DFT results

r2SCAN+rVV10 gives SrCu2O2 (space group I41/amd) a shear modulus of elasticity of 30 GPa and a tensile modulus of 82 GPa.